First-principles data

monoclinic GaInSe₃ in No. 9
functional: DFT-HSE06
calculated smallest valence-to-conduction band separation at the same k-point: 1.76 eV

PbZrO3 in Pbam
functional: DFT-HSE06
calculated smallest valence-to-conduction band separation at the same k-point: 3.86 eV

hexagonal ScFeBa₂O₆ in No. 186
functional: r²SCAN+U
calculated smallest valence-to-conduction band separation at the same k-point: 1.51 eV
calculated band gap in the presence of spin-orbit coupling: 1.37 eV

LuAgMg4S6 in Fddd
functional: DFT-HSE06
calculated smallest valence-to-conduction band separation at the same k-point: 3.41 eV